Within AFQMC on cohesion (with the RPA's size correction), BaAl₂Te₄ (space group No. 125) is found to have a cohesive energy by AFQMC of 3.74 eV per atom and a share of the cohesive energy that comes from correlation of 37 %.

Within r2SCAN+rVV10, phenakite-type FLiBe is found to have a density of 2.20 g/cm³, an energy above competing phases of 12 meV/atom and a cohesive energy of 4.86 eV/atom.